First-principles data

Within r2SCAN+rVV10, a polar o-phase (Pca21) Hf₀.₅Zr₀.₅O₂ (001) film with 6 layers of metal ions and vacuum on both sides (polar c axis, alternating Hf and Zr planes, 1 O per 26 Å² cell on each surface replaced by 2 F apiece, surfaces labeled by the as-cut polarization) (remark: not checked against measurements; the film left that phase as it relaxed, and what it became depends on the search) is found to have a percent change in the distance between cation planes 1 and 2 with respect to the bulk (counting from the positively polarized surface) of 4.0 % and a percent change in the distance between cation planes 2 and 3 with respect to the bulk (counting from the positively polarized surface) of 3.7 %.